Computed values

Task: estimate the PBEsol result for orthorhombic Y2Si in Cmcm.
Answer: N(E) within ~0.2 eV of EF 0.674 states/eV per atom, free-carrier plasma energy averaged over all directions 1.733 eV and ρ0λ averaged over transport directions 44.98 10⁻¹⁶ Ω m²

Q: What does LAK give for cubic ZnPd2In in Fm-3m?
A: The N(E) within ~0.2 eV of EF is 0.361 states/eV per atom and the mean carrier speed at the Fermi energy is 10.15 10⁵ m/s.

Task: estimate the r2SCAN+rVV10 result for tetragonal MnCu2Ga in P4/mmm (remark: not the ground state).
Answer: N(E) within ~0.2 eV of EF 0.518 states/eV per atom, mean carrier speed at the Fermi energy 5.893 10⁵ m/s, DOS spin polarization near EF -35.62 % and largest atomic spin magnetic moment 3.789 μ_B

Task: estimate the PBEsol result for tetragonal Ti6Ga2C in P4/mmm (-1% uniaxial deformation along [001]).
Answer: N(E) within ~0.2 eV of EF 1.029 states/eV per atom, E_strained − E_unstrained 0.681 meV atom⁻¹ and σ_uniaxial (tensile > 0) -1.494 GPa

Task: estimate the HISS result for NiAs-type SnCu.
Answer: N(E) within ~0.2 eV of EF 0.249 states/eV per atom and mean carrier speed at the Fermi energy 14.10 10⁵ m/s

Task: estimate the LAK result for ScRhNiIn in F-43m.
Answer: N(E) within ~0.2 eV of EF 0.786 states/eV per atom and mean carrier speed at the Fermi energy 3.934 10⁵ m/s

Task: estimate the rSCAN result for tetragonal Hf2MnRh in P4/mmm.
Answer: N(E) within ~0.2 eV of EF 0.227 states/eV per atom

Task: estimate the BEEF-vdW result for tetragonal Pb2Fe2OS2F2 in I4/mmm (-1% equibiaxial strain in (001)).
Answer: N(E) within ~0.2 eV of EF 0.347 states/eV per atom, DOS spin polarization near EF -57.84 %, largest atomic spin magnetic moment 3.418 μ_B, E_strained − E_unstrained 1.809 meV atom⁻¹ and avg. in-plane stress (+ = tension) -1.572 GPa

Task: estimate the AM05 result for Sr2FeCuO6 in R-3 (on the lattice of Sr2FeAuO6).
Answer: N(E) within ~0.2 eV of EF 0.657 states/eV per atom, DOS spin polarization near EF -45.63 % and largest atomic spin magnetic moment 2.463 μ_B

Q: What does HISS+SOC give for tetragonal Au3PtGa4 in P4/mmm?
A: The N(E) within ~0.2 eV of EF is 0.221 states/eV per atom.

Task: estimate the r2SCAN result for rhombohedral B3AlPSb3 in R3m.
Answer: N(E) within ~0.2 eV of EF 0.168 states/eV per atom

Task: estimate the HSE06 result for tetragonal Pd2InCu3 in P4/mmm (with the lattice vectors of Pd2AgCu3).
Answer: N(E) within ~0.2 eV of EF 0.229 states/eV per atom

Q: What does HSE06 give for tetragonal CaPdAlSi2 in I-4m2?
A: The N(E) within ~0.2 eV of EF is 0.176 states/eV per atom.

Task: estimate the HISS result for trigonal NbMoSSe3 in P3m1.
Answer: N(E) within ~0.2 eV of EF 0.350 states/eV per atom

Task: estimate the HSE06 result for Al2In2PAs3 in C2/m (+1.2% biaxial strain in the (001) plane).
Answer: N(E) within ~0.2 eV of EF 0.309 states/eV per atom, E_strained − E_unstrained 2.821 meV atom⁻¹ and avg. in-plane stress (+ = tension) 1.827 GPa

Q: What does r2SCAN give for rhombohedral Mg2Sc2Ag3 in R-3m (with the lattice vectors of Mg2Sc2Pt3)?
A: The N(E) within ~0.2 eV of EF is 0.486 states/eV per atom.

Q: What does PBEsol give for tetragonal DyIrSi3 in I4mm (+1% uniaxial deformation along [100])?
A: The N(E) within ~0.2 eV of EF is 1.622 states/eV per atom, the DOS spin polarization near EF is -84.49 %, the largest atomic spin magnetic moment is 4.661 μ_B, the E_strained − E_unstrained is 0.894 meV atom⁻¹ and the σ_uniaxial (tensile > 0) is 1.633 GPa.
When unstrained DyIrSi3 (I4mm) is measured, the ordered moment is 8.7 μB (for Dy, average moment, incommensurate modulated structure, 161Dy Mossbauer).

Q: What does r2SCAN+SOC give for trigonal Ag3AuInSn in P3m1 (with the lattice vectors of Pd3AuInSn)?
A: The N(E) within ~0.2 eV of EF is 0.290 states/eV per atom.

Task: estimate the HSE12 result for hexagonal LuAuSi in P6_3/mmc (remark: doubtful).
Answer: N(E) within ~0.2 eV of EF 0.306 states/eV per atom

Task: estimate the r2SCAN result for rhombohedral LaAuGe2 in R-3m.
Answer: N(E) within ~0.2 eV of EF 0.212 states/eV per atom, mean carrier speed at the Fermi energy 5.799 10⁵ m/s, ρ0λ averaged over transport directions 34.33 10⁻¹⁶ Ω m², product of resistivity and electron mean free path in the ab plane 31.16 10⁻¹⁶ Ω m² and ρ0 × λ (∥ c) 43.10 10⁻¹⁶ Ω m²

Q: What does r2SCAN+rVV10 give for C15 TaCo2 in Fd-3m?
A: The N(E) within ~0.2 eV of EF is 0.777 states/eV per atom, the DOS spin polarization near EF is 25.13 % and the largest atomic spin magnetic moment is 1.491 μ_B.

Task: estimate the optPBE-vdW result for tetragonal Cu2PdZn3 in P4/mmm.
Answer: N(E) within ~0.2 eV of EF 0.308 states/eV per atom

Task: estimate the WC result for SrCuO2 in Cmcm (remark: doubtful: a missing or small moment may come from starting with too little spin, or none).
Answer: N(E) within ~0.2 eV of EF 0.172 states/eV per atom

Task: estimate the LDA result for tetragonal W3Si4 in I4/mmm (+3.38% shear, axes [110] and [001]).
Answer: N(E) within ~0.2 eV of EF 0.173 states/eV per atom